Ti₃CrCN₃ in R3m, rhombohedral, neutral N(C) center, 32-site supercell, all Δμ = 0 relative to the elemental phases
functional: r2SCAN meta-GGA
remark: doubtful: it includes the strain energy of another functional's geometry
formation energy E_f: -1.88 eV

MnBi2Te4 in P-1, Sn substituting for Bi (6-fold site), 1 in 8
functional: GGA-PBEsol
remark: not the ground state
a: 4.257 Å
unit cell dimension b: 7.283 Å
lattice constant c: 14.46 Å
average bond length at the dopant site (6 nearest neighbors): 3.098 Å
lattice volume change on a per-atom basis: -1.365 %